Computed values

Q: What does r2SCAN meta-GGA give for an O atom (bonded to 3 Ga; 2.19 Å from the defect) at an O vacancy (charge +2; the missing O was bonded to 3 Ga; nearest metals Ga at 1.9 Å, Ga at 2.1 Å, Ga at 2.4 Å, Ga at 3.1 Å and In at 3.3 Å) in non-crystalline In-Ga oxide of metal composition In:Ga = 1:2 (remark: such values missed their lab check; a learned potential made the glass)?
A: The ¹⁷O QCC (C_Q) is 6.06 MHz and the quadrupolar asymmetry parameter ηQ is 0.22.

Task: estimate the r2SCAN meta-GGA result for an O atom (bonded to 2 In and 1 Zn; to 2 In and 2 Zn without the defect; 3.93 Å from the defect) at an O vacancy (charge 0; the missing O was bonded to 2 In and 1 Zn; nearest metals Zn at 1.6 Å, In at 1.7 Å, In at 1.8 Å, In at 3.3 Å and Zn at 3.6 Å) in non-crystalline In-Zn oxide of metal composition In:Zn = 1:2 (remark: such values missed their lab check; a learned potential made the glass).
Answer: ¹⁷O QCC (C_Q) 4.19 MHz and quadrupolar asymmetry parameter ηQ 0.84

Q: What does HSE06 on r2SCAN geometries give for an O atom (bonded to 2 In and 1 Zn; to 2 In and 2 Zn without the defect; 3.00 Å from the defect) at an O vacancy holding one H (charge -1; as H on metal; the missing O was bonded to 2 In and 2 Zn; nearest metals Zn at 1.7 Å, In at 2.2 Å, Zn at 2.3 Å, In at 2.6 Å and Zn at 3.7 Å) in amorphous mixed oxide of indium, gallium and zinc in the atomic proportions 3:1:1 (remark: such values missed their lab check; a learned potential made the glass; it may ionize in a larger cell; metals trap two of the electrons, and in HSE06 such forms are almost never as stable as charge +1)?
A: The ¹⁷O QCC (C_Q) is 4.62 MHz.

Q: What does HSE06 on r2SCAN geometries give for an O atom (bonded to 2 In and 2 Zn; 3.14 Å from the defect) at an O vacancy holding one H (charge +1; as H on metal; the missing O was bonded to 4 In; nearest metals In at 1.9 Å, In at 2.1 Å, In at 2.4 Å, In at 2.6 Å and In at 3.3 Å) in non-crystalline In-Zn oxide of metal composition In:Zn = 2:1 (remark: such values missed their lab check; a learned potential made the glass)?
A: The ¹⁷O QCC (C_Q) is 2.46 MHz.

Q: What does r2SCAN meta-GGA give for an O atom (bonded to 2 Ga and 1 Zn; 2.73 Å from the defect) at interstitial H (charge -1; as a hydroxyl; nearest metals Zn at 2.4 Å, Zn at 2.4 Å, Zn at 2.5 Å, Ga at 2.6 Å and Zn at 2.8 Å) in amorphous Ga-Zn oxide (Ga:Zn = 1:5) (remark: such values missed their lab check; a learned potential made the glass; metals trap two of the electrons, and in HSE06 such forms are almost never as stable as charge +1)?
A: The ¹⁷O QCC (C_Q) is 5.24 MHz and the quadrupolar asymmetry parameter ηQ is 0.29.

Task: estimate the HSE06 on r2SCAN geometries result for an O atom (bonded to 1 In and 2 Ga; 2.94 Å from the defect) at interstitial H (charge -1; as a hydroxyl; nearest metals Ga at 2.3 Å, Ga at 2.8 Å, Ga at 2.8 Å, Ga at 2.8 Å and Ga at 3.2 Å) in non-crystalline In-Ga oxide of metal composition In:Ga = 1:5 (remark: such values missed their lab check; a learned potential made the glass; the structure isn't a minimum in HSE06; metals trap two of the electrons, and in HSE06 such forms are almost never as stable as charge +1).
Answer: ¹⁷O QCC (C_Q) 6.34 MHz

Q: What does HSE06 on r2SCAN geometries give for an O atom (bonded to 2 In and 1 Ga; 3.36 Å from the defect) at an O vacancy (charge +2; the missing O was bonded to 3 In and 1 Ga; nearest metals In at 2.3 Å, Ga at 2.4 Å, In at 2.6 Å, In at 2.8 Å and In at 3.8 Å) in non-crystalline In-Ga oxide of metal composition In:Ga = 1:1 (remark: such values missed their lab check; a learned potential made the glass)?
A: The ¹⁷O QCC (C_Q) is 3.48 MHz.

Task: estimate the r2SCAN meta-GGA result for an O atom (bonded to 2 Ga; to 3 Ga without the defect; 3.73 Å from the defect) at interstitial H (charge -1; as a hydroxyl; nearest metals Zn at 2.3 Å, Ga at 2.4 Å, Ga at 2.5 Å, Zn at 2.6 Å and Ga at 3.3 Å) in non-crystalline Ga-Zn oxide of metal composition Ga:Zn = 2:1 (remark: such values missed their lab check; a learned potential made the glass; it may ionize in a larger cell; metals trap two of the electrons).
Answer: ¹⁷O QCC (C_Q) 6.25 MHz and quadrupolar asymmetry parameter ηQ 0.36

Task: estimate the r2SCAN meta-GGA result for an O atom (of a hydroxyl; neighbours In at 2.17 Å (which has 6 O), In at 2.21 Å (6 O), In at 2.63 Å (5 O); H at 0.972 Å; 0.97 Å from the defect) at an O vacancy with two H 2.2 and 4.7 Å away (charge +2; as one H on metal and a hydroxyl; the missing O was bonded to 2 In, 1 Ga and 1 Zn; the metals nearest to the vacant site are Zn at 2.0 Å, Ga at 2.1 Å, In at 2.5 Å, In at 2.9 Å and Ga at 3.2 Å) in amorphous mixed oxide of indium, gallium and zinc in the atomic proportions 1:2:1 (remark: such values missed their lab check; a learned potential made the glass).
Answer: ¹⁷O QCC (C_Q) -6.18 MHz and quadrupolar asymmetry parameter ηQ 0.22

Q: What does LAK on r2SCAN geometries give for an O atom (bonded to 2 Ga and 1 Zn; 3.60 Å from the defect) at interstitial H (charge -1; as a hydroxyl; nearest metals Zn at 2.4 Å, In at 2.6 Å, Ga at 2.6 Å, Ga at 2.6 Å and Zn at 2.7 Å) in amorphous mixed oxide of indium, gallium and zinc in the atomic proportions 1:3:6 (remark: such values missed their lab check; a learned potential made the glass; metals trap two of the electrons, and in HSE06 such forms are almost never as stable as charge +1)?
A: The ¹⁷O QCC (C_Q) is 4.89 MHz.

Q: What does LAK on r2SCAN geometries give for an O atom (bonded to 2 In and 2 Zn; 3.35 Å from the defect) at an O vacancy (charge +2; the missing O was bonded to 1 In, 1 Ga and 1 Zn; nearest metals Ga at 2.2 Å, In at 2.5 Å, Zn at 2.6 Å, In at 3.1 Å and Ga at 3.5 Å) in amorphous In-Ga-Zn oxide (In:Ga:Zn = 3:2:1) (remark: such values missed their lab check; a learned potential made the glass; the sign means little, as η is near 1)?
A: The ¹⁷O QCC (C_Q) is 2.76 MHz.

Q: What does LAK on r2SCAN geometries give for an O atom (bonded to 1 In and 3 Zn; 2.56 Å from the defect) at an O vacancy (charge 0; the missing O was bonded to 3 In and 1 Zn; nearest metals In at 2.2 Å, In at 2.3 Å, Zn at 2.4 Å, Zn at 3.2 Å and Zn at 3.2 Å) in amorphous mixed oxide of indium, gallium and zinc in the atomic proportions 2:1:3 (remark: such values missed their lab check; a learned potential made the glass; it may ionize in a larger cell; includes a lasting rearrangement of the glass)?
A: The ¹⁷O QCC (C_Q) is 2.87 MHz.

Task: estimate the HSE06 on r2SCAN geometries result for an O atom (bonded to 1 In and 3 Zn; 3.00 Å from the defect) at an O vacancy (charge +2; the missing O was bonded to 4 Zn; nearest metals Zn at 1.9 Å, Zn at 2.2 Å, Zn at 2.5 Å, Zn at 2.5 Å and Zn at 3.3 Å) in non-crystalline In-Zn oxide of metal composition In:Zn = 1:5 (remark: such values missed their lab check; a learned potential made the glass).
Answer: ¹⁷O QCC (C_Q) -3.94 MHz

Q: What does r2SCAN meta-GGA give for an O atom (bonded to 2 In and 1 Zn; 3.26 Å from the defect) at an O vacancy (charge 0; the missing O was bonded to 3 In and 1 Zn; nearest metals In at 2.1 Å, In at 2.1 Å, Zn at 2.6 Å, In at 2.9 Å and Zn at 3.7 Å) in amorphous mixed oxide of indium, gallium and zinc in the atomic proportions 10:1:1 (remark: such values missed their lab check; a learned potential made the glass)?
A: The ¹⁷O QCC (C_Q) is -5.27 MHz and the quadrupolar asymmetry parameter ηQ is 0.75.

Task: estimate the HSE06 on r2SCAN geometries result for an O atom (bonded to 2 In, 1 Ga and 1 Zn; 2.83 Å from the defect) at interstitial H (charge -1; as a hydroxyl; nearest metals Ga at 2.3 Å, In at 2.6 Å, In at 2.8 Å, In at 2.8 Å and Ga at 3.0 Å) in amorphous In-Ga-Zn oxide (In:Ga:Zn = 3:1:2) (remark: such values missed their lab check; a learned potential made the glass; it may ionize in a larger cell; metals trap two of the electrons, and in HSE06 such forms are almost never as stable as charge +1).
Answer: ¹⁷O QCC (C_Q) 2.92 MHz

Q: What does LAK on r2SCAN geometries give for an O atom (bonded to 3 Ga; 3.84 Å from the defect) at an O vacancy holding two H (charge 0; as two H on metals; the missing O was bonded to 3 Ga; nearest metals Ga at 1.9 Å, Ga at 2.2 Å, Ga at 2.6 Å, Ga at 2.7 Å and Ga at 2.9 Å) in Ga2O3 (amorphous) (remark: such values missed their lab check; a learned potential made the glass)?
A: The ¹⁷O QCC (C_Q) is 4.97 MHz.